Q: What does r2SCAN meta-GGA give for a Zn atom (bonded to 4 O; 2.82 Å from the defect) at an O vacancy (charge 0; the missing O was bonded to 1 In, 1 Ga and 1 Zn; nearest metals In at 1.4 Å, Ga at 1.6 Å, Zn at 2.3 Å, Zn at 2.8 Å and Zn at 3.0 Å) in a-InGaZnO₄ (remark: not checked against measurements; a learned potential made the glass; with the core hole its sign may differ)?
A: The initial-state contribution to the Zn 1s binding energy shift from the average over Zn atoms in the defect-free film is 0.10 eV and the initial-state ΔBE(Zn 1s) vs. the same atom without the defect is 0.13 eV.